(3 OH + 1 H2O) per 4 top Ga atoms on GaN(0001), reaction O-H* + Ru(EtCp)2 → O-Ru(EtCp)* + EtCpH (Ru(EtCp)2 = bis(ethylcyclopentadienyl)ruthenium), supercell area of 1.05 nm² by r2SCAN+rVV10 (remark: the polar slab has an unscreened field; the slab has a lower form) -> qB(reacting H, TS) from Bader charge analysis 0.08 e, qB(reacting Ru, TS) from Bader charge analysis 0.82 e
amorphous Si2N2O with 1.7 NH2, 3.4 OH and 3.4 NH per nm², reaction O-H* + MoOCl4 → O-MoCl4(OH)*, 1.18 nm² cell by r2SCAN+rVV10 (remark: one patch of a glass that a learned potential made; the slab has a lower form) -> qB(reacting H, TS) from Bader charge analysis 0.67 e
bare W(110), reaction [C6H5N]H* + Ta(NtBu)(NMe2)3 → [C6H5N]Ta(NtBu)(NMe2)2* + HNMe2 (Ta(NtBu)(NMe2)3 = (tert-butylimido)tris(dimethylamido)tantalum) at a full inhibitor layer of aniline (bound by aniline → C6H6N* + ½ H2; 2.7 per nm²), 1.48 nm² cell by r2SCAN+rVV10 -> qB(reacting H, TS) from Bader charge analysis 0.43 e, qB(reacting Ta, TS) from Bader charge analysis 2.45 e
hydroxylated monoclinic HfO2(-111), with 2.3 terminal OH and 2.3 bridging OH per nm², reaction O-H* + HfCl4 → O-HfCl3* + HCl at a full inhibitor layer of aniline (bound by aniline + OH* → C6H6N* + H2O; 4.6 per nm²), less one molecule per cell,, 1.31 nm² cell by r2SCAN+rVV10 -> qB(reacting H, TS) from Bader charge analysis 0.39 e, qB(reacting Hf, TS) from Bader charge analysis 2.54 e, qB(reacting Cl, TS) from Bader charge analysis -0.38 e
amorphous Si3N4 film surface with NH2 and NH site densities of 4.3 and 4.3 nm⁻², respectively, reaction N-H* + HfCp(NMe2)3 → N-Hf(C5H5)(NMe2)2* + HNMe2 (HfCp(NMe2)3 = (cyclopentadienyl)tris(dimethylamido)hafnium), supercell area of 1.16 nm² by r2SCAN+rVV10 (remark: one patch of a glass that a learned potential made; the slab has a lower form) -> qB(reacting H, TS) from Bader charge analysis 0.47 e, qB(reacting Hf, TS) from Bader charge analysis 2.38 e
disordered RuO2 layer on Ru(0001), with 3.8 OH per nm² (a model of ruthenium's native oxide), reaction O-H* + Ru(EtCp)2 → O-Ru(EtCp)* + EtCpH (Ru(EtCp)2 = bis(ethylcyclopentadienyl)ruthenium) at a full inhibitor layer of bis(dimethylamino)dimethylsilane (bound by SiMe2(NMe2)2 + H* → SiC4H12N* + C2H7N; 1.9 per nm²), less one molecule per cell,, 1.57 nm² cell by r2SCAN+rVV10 (remark: one patch of a glass that a learned potential made) -> qB(reacting H, TS) from Bader charge analysis 0.42 e, qB(reacting Ru, TS) from Bader charge analysis 0.91 e, qB(reacting C, TS) from Bader charge analysis -0.21 e
hydroxylated monoclinic ZrO2(-111), with 4.5 bridging OH per nm², reaction O-H* + MoCl5 → O-MoCl4* + HCl at a full inhibitor layer of trimethoxy(propyl)silane (bound by Si(nPr)(OMe)3 + H* → SiC5H13O2* + CH4O; 2.3 per nm²), less one molecule per cell,, 1.33 nm² cell by r2SCAN+rVV10 (remark: other bonds change too) -> qB(reacting H, TS) from Bader charge analysis 0.59 e, qB(reacting Mo, TS) from Bader charge analysis 2.23 e, qB(reacting Cl, TS) from Bader charge analysis -0.70 e
w-CoO(0001) with a bridging OH density of 5.7 × 10¹⁴ cm⁻² (Co native oxide model), reaction C6H11O* + H* → C6H12O at a full inhibitor layer of 3-hexyne (bound by hexyne + H* → C6H11*; 2.8 per nm²), supercell area of 1.40 nm² by r2SCAN+rVV10 (remark: the saddle may be that of another motion) -> qB(reacting H, TS) from Bader charge analysis 0.61 e, qB(reacting C, TS) from Bader charge analysis -0.10 e
bare TiN(100), reaction C4H10O3P* + H2O → BuPO3H2 + OH* at a full inhibitor layer of butylphosphonic acid (bound by BuPO3H2 → PC4H10O3* + ½ H2; 5.6 per nm²), 1.78 nm² cell by r2SCAN+rVV10 -> qB(reacting H, TS) from Bader charge analysis 0.65 e
bare TiC(100) surface, reaction Hf(NMe2)4 → C8H23HfN4* + H* (by C-H scission; Hf(NMe2)4 = tetrakis(dimethylamido)hafnium), supercell area of 1.21 nm² by r2SCAN+rVV10 -> qB(reacting H, TS) from Bader charge analysis 0.10 e
bare Ru(0001) surface, reaction C4H11O3Si* + H2O → Si(nBu)(OH)3 + OH* at a full inhibitor layer of butyltrihydroxysilane (bound by Si(nBu)(OH)3 → SiC4H11O3* + ½ H2; 5.1 per nm²), supercell area of 1.57 nm² by r2SCAN+rVV10 -> qB(reacting H, TS) from Bader charge analysis 0.65 e
Cu2O(100) with 5.6 bridging OH per nm² (a model of copper's native oxide), reaction O-H* + MoO2(acac)2 → O-MoO2(acac)* + Hacac (MoO2(acac)2 = bis(acetylacetonato)dioxomolybdenum), 1.43 nm² cell by r2SCAN+rVV10 (remark: crowded by its periodic images; the saddle covers only part of the step) -> qB(reacting H, TS) from Bader charge analysis 0.64 e, qB(reacting Mo, TS) from Bader charge analysis 2.70 e
Mo native oxide, modeled as a-MoO3 with 4.1 OH/nm², reaction [C4H9O3P]H* + Ru(EtCp)2 → [C4H9O3P]Ru(EtCp)* + EtCpH (Ru(EtCp)2 = bis(ethylcyclopentadienyl)ruthenium) at a full inhibitor layer of butylphosphonic acid (bound by BuPO3H2 + OH* → PC4H10O3* + H2O; 3.4 per nm²), supercell area of 1.46 nm² by r2SCAN+rVV10 (remark: its electronic state is in doubt; may be too low, as electrons probably enter the slab's coarsely sampled conduction band; one patch of a glass that a learned potential made) -> qB(reacting H, TS) from Bader charge analysis 0.46 e, qB(reacting Ru, TS) from Bader charge analysis 0.85 e, qB(reacting C, TS) from Bader charge analysis -0.18 e
NH2-terminated α-cristobalite SiO2(101) (4.9 NH2/nm²), reaction N-H* + HfCp(NMe2)3 → N-Hf(C5H5)(NMe2)2* + HNMe2 (HfCp(NMe2)3 = (cyclopentadienyl)tris(dimethylamido)hafnium), supercell area of 1.63 nm² by r2SCAN+rVV10 (remark: the slab has a lower form; the surface is metastable, as it has a lower form) -> qB(reacting H, TS) from Bader charge analysis 0.49 e, qB(reacting Hf, TS) from Bader charge analysis 2.40 e
a-InGaZnO4 with an OH site density of 6.9 sites/nm², reaction O-H* + Hf(OtBu)4 → O-Hf(OtBu)3* + tBuOH (Hf(OtBu)4 = tetrakis(tert-butoxo)hafnium), supercell area of 2.33 nm² by r2SCAN+rVV10 (remark: one patch of a glass that a learned potential made; the slab has a lower form) -> qB(reacting H, TS) from Bader charge analysis 0.63 e, qB(reacting Hf, TS) from Bader charge analysis 2.70 e
bare Cu(111), reaction [C6H5N]H* + SiH2(NEt2)2 → [C6H5N]SiH2(NEt2)* + HNEt2 (SiH2(NEt2)2 = bis(diethylamino)silane) at a full inhibitor layer of aniline (bound by aniline → C6H6N* + ½ H2; 5.4 per nm²), less one molecule per cell,, 1.48 nm² cell by r2SCAN+rVV10 (remark: an unconfirmed saddle) -> qB(reacting H, TS) from Bader charge analysis 0.50 e, qB(reacting Si, TS) from Bader charge analysis 2.98 e